First-principles data

With PBEsol+U, we obtain for ordered Ba2.5Sr0.5Ti2O7 [Amm2] (under 4.5 GPa) (remark: doubtful) a directionally averaged hole effective mass (harmonic mean) of 1.238 mₑ.
Calculations on C14H8S6 [P21/c] with HSE06+D3(BJ) (remark: doubtful: the cell isn't fully relaxed) yield a calculated Eg (direct) of 2.025 eV and a directionally averaged hole effective mass (harmonic mean) of 2.031 mₑ.
Calculations on ClF6K [R-3m] (-0.8% (11-20) biaxial strain) with DFT-HSE06 yield a lattice strain Δd/d0 of the (11-20) planes of 0.628 %.
With DFT-r2SCAN, we obtain for CoRh5Sn4Zr4 [Pm] (remark: doubtful: it includes the strain energy of another functional's geometry) a formation enthalpy of -0.79 eV atom⁻¹.
Calculations on Ba2SrTa2O8 [R-3m] with DFT-PBEsol yield an effective mass of electrons of 0.42 mₑ.
With MACE-MPA-0 (machine-learned potential), we obtain for Co2Ge4NiRu [Pm] a formation enthalpy of -0.24 eV atom⁻¹.
Calculations on C9H7Sb3 [P-1] with r²SCAN+D3(BJ) yield a density of 3.343 g/cm3, an average distance from each atom to its closest neighbor of 1.317 Å, a cell parameter a of 3.489 Å, a length of lattice vector b of 9.417 Å, a c-axis length of 14.77 Å and an avg. 1NN shell distance (Sb site) of 2.173 Å.
With DFT-r2SCAN, we obtain for ordered InAs0.4Sb0.6 [Imm2] a formation enthalpy of -0.29 eV atom⁻¹.
Experimentally, unstrained Al2Cu (θ, I4/mcm) has a density of 4.36 g/cm³. Experimentally, unstrained Al2Cu (Al2Cu type (tI12), I4/mcm) has a = 6.063, c = 4.872 Å. Calculations on theta-Al2Cu [I4/mcm] (-1.2% biaxial strain in the (100) plane) with DFT-r2SCAN yield a c-axis length of 4.755 Å, a density of 4.592 g/cm3, an average distance from each atom to its closest neighbor of 2.487 Å, a shortest Cu–neighbor distance in the first coordination shell of 2.378 Å, a longest Cu–neighbour distance in the first coordination sphere of 2.548 Å and a lattice strain Δd/d0 of the (100) planes of 0.783 %.
Calculations on Mo4V3 [I4/mmm] with PET-OMAD-S (machine-learned potential) yield a V/N of 14.2 Å3/atom.
With DFT (LDA), we obtain for Al2BAs3 [Imm2] a calculated Eg of 0.60 eV.
Calculations on tungsten digermanide [Pnma] with r²SCAN-L yield a DOS within ~0.4 eV of EF of 0.135 states/eV per atom.
Calculations on CuPSSi [R3m] with WC (remark: doubtful: the gap is so narrow that the bands may be crossed or inverted) yield a calculated Eg (direct) of 0.832 eV.
With DFT-PBEsol, we obtain for Ru8V [I4/mmm] a K0 of 324 GPa.
With SevenNet-0 (machine-learned potential), we obtain for ordered In0.5Al0.5As0.75Sb0.25 [Fmm2] a K0 of 52 GPa.
With r²SCAN+rVV10, we obtain for Zr2PtS6 [P-3m1] a V/N of 21.4 Å3/atom.
With DFT-PBEsol, we obtain for Sc5GaTe4 [I4/m] (at 2 GPa) a DOS within ~0.2 eV of EF of 0.478 states/eV per atom.
With DFT (LDA), we obtain for CV2 [P-3m1] (+2.4% uniaxial strain along [0001]) a DOS within ~0.2 eV of EF of 0.569 states/eV per atom and a mean magnitude of the group velocity on the Fermi surface of 1.999 10⁵ m/s.
Calculations on Sc4SbTe2Se [I4/mmm] with SOGGA yield a DOS within ~0.2 eV of EF of 0.562 states/eV per atom.
Calculations on Cu2Se3Si [Cm] (Imm2-type ordering) with PET-OMat-S (machine-learned potential) yield a V/N of 21.3 Å3/atom.
Calculations on CoLaZn3 [Pm-3m] (under 15 GPa) with WC (remark: doubtful) yield a largest atomic spin magnetic moment of 0.000 μ_B.
With r²SCAN+D3(BJ), we obtain for C16H4F6P2Se2 [P-1] an effective mass of electrons of 4.01 mₑ.
Calculations on O8Zr5 [R-3m] with MACE-MPA-0 (machine-learned potential) (remark: doubtful: it relaxed to a cell whose proportions differ from the given one's by over 8%) yield a formation enthalpy of -2.98 eV atom⁻¹.
Calculations on Cu2HfScSi2 [P21/m] (-2.4% (100) biaxial strain) with PET-OMAD-S (machine-learned potential) yield an energy relative to the unstrained structure of 13.75 meV atom⁻¹ and a mean in-plane stress σ∥ (positive = tensile) of -6.379 GPa.